RhAgIr6 (space group P4/mmm) / PET-OMat-S (machine-learned potential) / formation enthalpy: 0.21 eV per atom
SrAuIn2Ge (space group I4mm) / DFT (r2SCAN) / formation enthalpy: -0.56 eV per atom
Ga4C3 (space group R-3m) / vdW-DF-C09 (remark: doubtful: it includes the strain energy of another functional's geometry) / formation enthalpy: 0.53 eV per atom
AlZnCo2Pd2Ti2 (space group P-4m2) / MS0 (remark: doubtful: it includes the strain energy of another functional's geometry) / formation enthalpy: -0.62 eV per atom
Ni3Mo2Al (space group P4/mmm) / hybrid DFT (HSE06) / formation enthalpy: -0.11 eV per atom
Ag2Rh2Ca3SrN2 (space group Fmmm) / DFT (r2SCAN) / formation enthalpy: -0.58 eV per atom
PbHg6Te7 (space group R3m) / PET-OMAD-S (machine-learned potential) / formation enthalpy: -0.13 eV per atom
TlHO (space group P-1) / RPA@r²SCAN (remark: doubtful: it includes the strain energy of another functional's geometry) / formation enthalpy: -0.29 eV per atom; vs measured: TlHO (phase not stated): formation enthalpy = -56.9 kcal/mol (298 K)
HfPbRb2Se4 (space group P2/m) / DFT (r2SCAN) / formation enthalpy: -1.32 eV per atom
CuScBaS3 (space group Cmcm) / DFT (PBEsol) / formation enthalpy: -1.71 eV per atom
Al4CoRh2 (space group P4/mmm) / rev-vdW-DF2 / formation enthalpy: -0.77 eV per atom
FeS (space group P63/mmc) / vdW-DF2 / formation enthalpy: -0.26 eV per atom; vs measured: FeS (α, P-62c): formation enthalpy = -100 kJ/mol, or -0.5182 eV/atom (298 K)
Zr2AlO (space group P63/mmc) / hybrid DFT (HSE06) / formation enthalpy: -1.48 eV per atom
AgSe2O5 (space group C2/c) / TM (remark: doubtful: it includes the strain energy of another functional's geometry) / formation enthalpy: -0.62 eV per atom
Cd2GeSiP4 (space group I-4) / DFT (r2SCAN) / formation enthalpy: -0.22 eV per atom
AuMgAs (space group P63/mmc) / DFT (r2SCAN) / formation enthalpy: -0.27 eV per atom
CdCu2GeTe4 (space group Ama2) / MACE-MPA-0 (machine-learned potential) / formation enthalpy: -0.16 eV per atom
ordered Hg0.75Cd0.25S (space group Amm2) / DFT (r2SCAN) / formation enthalpy: -0.34 eV per atom
TiW2NiSi4 (space group Pm) / PET-OMat-S (machine-learned potential) (remark: doubtful: it relaxed to a cell whose proportions differ from the given one's by over 8%) / formation enthalpy: -0.22 eV per atom
SnIrHf (space group P-62m) / LAK (remark: doubtful: it includes the strain energy of another functional's geometry) / formation enthalpy: -0.73 eV per atom
Sn4MgS2Te3 (space group I4/mmm) / r²SCAN+SOC (remark: doubtful: it includes the strain energy of another functional's geometry) / formation enthalpy: -0.40 eV per atom
Cr6ZrHfN8 (space group Fmmm) / SevenNet-0 (machine-learned potential) (remark: not the ground state) / formation enthalpy: -0.76 eV per atom
MgPt4Ag (space group F-43m) / DFT (PBEsol) / formation enthalpy: -0.26 eV per atom
CuMnSc2Ge4 (space group Amm2) / DFT (r2SCAN) (remark: doubtful: it includes the strain energy of another functional's geometry) / formation enthalpy: -0.39 eV per atom
SnNiCaGe2 (space group I4mm) / DFT (PBEsol) / formation enthalpy: -0.44 eV per atom
Nb3CrC2N2 (space group P3m1) / DFT (r2SCAN) / formation enthalpy: -0.61 eV per atom
ZrTaHf2S8 (space group P3m1) / rSCAN (remark: doubtful: it includes the strain energy of another functional's geometry) / formation enthalpy: -1.64 eV per atom
AlPdFe2C (space group P4/mmm) / DFT (PBEsol) / formation enthalpy: -0.13 eV per atom
Rh3CaSi2 (space group P6/mmm) / PET-MAD-S 1.6 (machine-learned potential) / formation enthalpy: -0.95 eV per atom
Sc2Au (space group I4/mmm) / DFT (PBEsol) / formation enthalpy: -0.50 eV per atom
Al3PtNi4 (space group P4/mmm) / BLYP (remark: doubtful: it includes the strain energy of another functional's geometry) / formation enthalpy: -0.58 eV per atom
Ta2Mg2O7 (space group Fd-3m) / MACE-MPA-0 (machine-learned potential) / formation enthalpy: -2.85 eV per atom